Simulation summary

Formula	Symmetry	Method	Volume [Å^3/atom]
LiAgCl2	R-3m	PBEsol	18
AlB2N3	Cm	PBE	9
ZnCdBe2Se4	Cm	PBEsol	21
Pb2SnCGe2	I-4m2	MACE-MPA-0 (machine-learned potential)	26